Within DFT-HSE06, an AsGaIn≡As• centre near the interface of Al2O3 on As-terminated In0.5Ga0.5As(001) (1.4 Å into the In0.5Ga0.5As from interface 2, the lower As-terminated (001) face of In0.5Ga0.5As against Al2O3, total charge 0, reaction: As-H → H in one of that atom's back bonds) (remark: one path at one site in one model; the bonds that change differ from those named; not checked against measurements) is found to have an energy of the transition state relative to the neutral passivated site alone of 1.00 eV and an energy of the final state relative to the neutral passivated site alone of -0.49 eV.